DFT results

GGA-PBE run on L10 NiCu, (110) face, 10.5 Å thick film (remark: doubtful) finished: DOS near EF (about ±0.2 eV) = 1.339 states/eV per atom
GGA-PBEsol run on SrPbCuO3 in #44, (100) face, 5.3 Å thick film finished: DOS near EF (about ±0.2 eV) = 0.289 states/eV per atom
GGA-PBE run on NiAl2 in #71, (001) face, 12.0 Å thick film finished: DOS near EF (about ±0.2 eV) = 0.518 states/eV per atom
GGA-PBE run on FeB-type TiSi in #62, (001) face, 9.9 Å thick film finished: DOS near EF (about ±0.2 eV) = 0.843 states/eV per atom
LDA run on CaAg in #63 finished: DOS near EF (about ±0.2 eV) = 0.555 states/eV per atom, average Fermi velocity = 5.356 10⁵ m/s
GGA-PBEsol run on Mg2PtSi, film with its surfaces parallel to the (10-10) planes, ~7 Å thick, indexed on the ordered crystal's axes, outermost Mg replaced by In finished: DOS near EF (about ±0.2 eV) = 0.433 states/eV per atom
GGA-PBEsol run on FeSi in #194 finished: DOS near EF (about ±0.2 eV) = 0.760 states/eV per atom, average Fermi velocity = 3.655 10⁵ m/s, spin polarization near the Fermi level = -5.37 %, largest atomic spin magnetic moment = 0.836 Bohr magnetons
LDA run on VS2 in #164 finished: DOS near EF (about ±0.2 eV) = 0.683 states/eV per atom, average Fermi velocity = 3.442 10⁵ m/s
r²SCAN run on TiGa3 in #221, (111) face, 4.5 Å thick film finished: DOS near EF (about ±0.2 eV) = 0.552 states/eV per atom
r²SCAN run on MgCuAl2, film with its surfaces parallel to the (001) planes, approximately 14 Å thick, with Cd on the outermost Al sites finished: DOS near EF (about ±0.2 eV) = 0.372 states/eV per atom
optB88-vdW run on WPt in P4/mmm, (101) surface, 11.4 Å film finished: DOS near EF (about ±0.2 eV) = 0.978 states/eV per atom
RPBE run on rhombohedral Bi in R-3m, (11-20) surface, 13.8 Å film finished: DOS near EF (about ±0.2 eV) = 0.261 states/eV per atom